1. sixth transition state in the aqueous cleavage of the Si-N bond of Si(NH2)3-N(SiH3)2 (a cluster model of silicon nitride) by HF with H3O⁺, 3 further explicit waters, etchant at 1 mol/L, its parts already together, associative path; at this point: Si-N breaks: B3LYP-D4/C-PCM silicon–nitrogen separation along the bond to the leaving group 2.469 Å, magnitude of the imaginary wavenumber 116 cm⁻¹